First-principles data

HSE06 predicts that monoclinic BaBiO₃ (#12) (uniaxial strain ε = -1.5% along [001]) has a longest distance from O to its first shell of neighbours of 2.318 Å and a mean transverse strain of 0.504 %.
PBEsol predicts that Na3Sc3Ga2N6 (P-6) (+1.6% biaxial strain in the (0001) plane) has a volume of 13.5 Å³ per atom.